Calculated properties

formula & space group & theory & remark & ΔE_mix vs. P-62m Zr3Ti3Sn2Pb and P-62m Zr3Nb3Sn2Pb [meV per atom] \\
\hline
Zr3Ti2NbSn2Pb & Amm2 & OFR2 & doubtful: it includes the strain energy of another functional's geometry & -19.18 \\